Computed values

| Compound | Space group | Functional | Result |
|---|---|---|---|
| CdTc2O8 | P-3m1 | r2SCAN meta-GGA | r²SCAN bandgap excluding SOC 3.67 eV |
| HgCdSe2 | R3m | r²SCAN+rVV10 | density of states at the Fermi level with spin-orbit coupling 0.00 per eV per atom |